Computed values

When HfPt9Zn2 (P4/mmm, tetragonal) is calculated with r2SCAN+rVV10, the density of states within about 0.4 eV of the Fermi level is 0.641 states/eV per atom.
We ran DFT-r2SCAN on Sc6Ag5Cu (Immm, orthorhombic) and found that its lattice constant a is 4.793 Å, its lattice constant b is 6.770 Å and its lattice constant c is 14.37 Å.
When sulfur replacing iodine in CaMn2I6 (P-31m, trigonal) (1 in every 18 substituted) is calculated with r2SCAN+rVV10, the theoretical widest gap near the Fermi level is 1.899 eV and the theoretical gap between filled and empty levels is 0.000 eV.
We ran r2SCAN+rVV10+SOC on LaRuZn(10-10) (P-62m, hexagonal) (6.0 Å thick layer) and found that its work function is 2.88 eV.
When Sc2AgAuAl2 (P3, trigonal) is calculated with HISS, the theoretical band gap is 0.00 eV.
Measurements on Ag2CdSnS4 (phase not stated) find a formation enthalpy of -383.3 kJ/mol (298 K). We ran DFT-PBEsol on wurtz-stannite Ag2CdSnS4 and found that its energy of formation is -0.35 eV/atom.
When Pt3Sn2SeS9 (Cm, monoclinic) is calculated with DFT-r2SCAN (remark: doubtful: it includes the strain energy of another functional's geometry), the energy of formation is -0.48 eV/atom.
We ran rVV10 on InGaSTe (P-3m1) and found that its theoretical band gap is 0.00 eV.